Computed values

O2 Si1 (#152) (α-quartz structure, in hydrostatic tension) was studied in r²SCAN (remark: the structure may change to another form before the highest stress), where its volume change (at 4% mean linear strain) equals 12.5 %, its volume change (at 4.2% mean linear strain) equals 13.3 %, its volume change (at 4.5% mean linear strain) equals 14.1 %, its volume change (at 5% mean linear strain) equals 15.8 %, its volume change (at 6% mean linear strain) equals 19.1 % and its volume change (at 8% mean linear strain) equals 26.0 %.
An N atom (in C4H12NSi; bonded to 2 C and Si, and to Al of the surface) of reacted SiMe3(NMe2) (split into C4H12NSi (on Al and N) and CH3 (on Al)) on bare AlN(10-10) (coverage 1.08 per nm²) was studied in HSE06 ΔSCF on r²SCAN+rVV10 geometries (remark: its lab check passed, but had no case like this; other products may be lower), where its core-level N 1s binding energy (from the vacuum level of the adsorbate-free surface, calibrated to one measured line) equals 404.81 eV and its core-level N 1s binding-energy shift (relative to the substrate's own line) equals 3.69 eV.
Within a collision-limit estimate on r²SCAN-D4//PBE0-D3(BJ), the gas-phase reaction GeMe2Cl2 → GeMe2Cl + Cl (remark: not checked against measurements) is found to have a log10 of an upper bound on the high-pressure rate constant in s⁻¹ (200 °C) of -27.9, a log10 of an upper bound on the high-pressure rate constant in s⁻¹ (300 °C) of -20.0 and a log10 of an upper bound on the high-pressure rate constant in s⁻¹ (400 °C) of -14.5.
the gas-phase dissociative ionization e⁻ + Bi(SH)3 → Bi(SH)2⁺ + SH + 2 e⁻ was studied in CCSD(T)//ωB97X-D3(BJ) (remark: not checked against measurements), where its thermochemical threshold energy at 0 K equals 9.55 eV.
Within optB88-vdW//rev-vdW-DF2, the (331) facet of nickel silicide (NiSi2) (#225) (outer planes as cut: Si/Ni/Si/Si at depths of 0.0/0.3/0.6/1.2 Å) (remark: not checked against measurements; in this method the crystal is unstable against its neighbouring phases) is found to have a surface energy of 1.19 J/m².
Au_3 adsorbed on O-for-N substituted TiN(111) (the next N layer fully replaced by O) (lowest form found, unreacted with the surface) was studied in RPBE (remark: the same calculation in r2SCAN+rVV10 missed its lab check; rests on an intact structure that is metastable against reacting with the surface; an idealized termination), where its binding energy per atom against isolated adatoms (positive if bound) equals 1.22 eV, its energy to detach one atom as an isolated adatom equals 1.41 eV, its energy per atom relative to the bulk metal equals 1.19 eV and its binding energy per atom against free atoms (positive if bound) equals 1.27 eV.
Within PBEsol + transition-state theory with r²SCAN vibrations, Al3Ni (Pnma) (0.2 at.% excess Ni) (remark: the same calculation in r2SCAN missed its lab check on diffusion in compounds; leaves out a mechanism that could be faster; a lower path may exist) is found to have a Arrhenius activation energy at 300 °C of the net-transport (not tracer) diffusivity of whole formula units (along a) of 1.86 eV, a log10 of the net-transport (not tracer) diffusivity of whole formula units in cm²/s at 100 °C (along a) of -27.3, a log10 of the net-transport (not tracer) diffusivity of whole formula units in cm²/s at 300 °C (along a) of -18.5 and a log10 of the net-transport (not tracer) diffusivity of whole formula units in cm²/s at 400 °C (along a) of -16.0.
The reaction O-H* + MoO2Br2 → O-MoOBr2(OH)* on Cu2O(100) with a bridging OH density of 5.6 nm⁻², as a model of the native oxide on Cu (1.43 nm² cell) was studied in r²SCAN+rVV10 (remark: not checked against measurements), where its reaction energy (from the separated reactants to the adsorbed products, with the surface annealed) equals -1.92 eV.
The reaction Mg(C5H5)2(g) + H* → MgC5H5* + C5H6(g) (exchange with a surface group; the molecule's C atom bonds to the surface group's H atom, and the rest of the molecule stays on the surface) at a surface N adatom on H-covered InN(0001)-2×2 with N adatoms (1.30 nm² cell) was studied in r²SCAN+rVV10 (remark: the saddle covers only a later part of the step), where its zero-point correction to the activation barrier (from the adsorbed state) equals -0.13 eV and its zero-point correction to the transition-state energy (relative to the separated reactants) equals -0.12 eV.
the gas-phase dissociative electron attachment e⁻ + GaH2(OtBu) → GaH2⁻ + OtBu was studied in PBE0-D3(BJ)//ωB97X-D3(BJ) (remark: not checked against measurements), where its thermochemical threshold energy at 0 K equals 2.76 eV.
the ligand-exchange pathway from NiCl2 + BH3 to NiHCl + BH2Cl in the gas phase was studied in ωB97X-D3(BJ), where its Ni-Cl distance (reacting bond in the first reactant) equals 2.07 Å, its Ni-Cl Mayer bond order (reacting bond in the first reactant) equals 1.15, its Hirshfeld charge on the Ni in the first reactant equals 0.41 e, its B-H distance (reacting bond in the second reactant) equals 1.20 Å, its B-H Mayer bond order (reacting bond in the second reactant) equals 0.98 and its Hirshfeld charge on the B in the second reactant equals 0.18 e.
the elementary step RuO3* → RuO2* + O* on CO-covered Ru(0001) with 7.9 preadsorbed CO per nm² (1.02 nm² cell) was studied in harmonic transition-state theory on r²SCAN+rVV10//rev-vdW-DF2 (remark: the same calculation in rev-vdW-DF2 missed its lab check on clean surfaces' barriers), where its log10 of the forward rate constant in s⁻¹ (200 °C) equals 12.4, its log10 of the forward rate constant in s⁻¹ (300 °C) equals 12.6, its log10 of the forward rate constant in s⁻¹ (400 °C) equals 12.8 and its log10 of the backward rate constant in s⁻¹ (300 °C, per site at unit coverages) equals 4.4.